{"compound": "monoclinic Hf2Zr3S10", "space_group": "C2/m, No. 12", "method": "r²SCAN+D3(BJ)", "remark": "doubtful: differences from other cells or methods may come from unequal k-meshes, smearings or other settings", "hole conductivity effective mass (directional harmonic mean) [m₀]": 0.801}
{"compound": "tetragonal ZrCuSiP(100) surface", "space_group": "P4/nmm, No. 129", "system": "d_slab = 3.6 Å", "method": "PBE+rVV10L", "near-Fermi-level density of states (DOS, window half-width ≈ 0.2 eV) [states/eV per atom]": 0.413}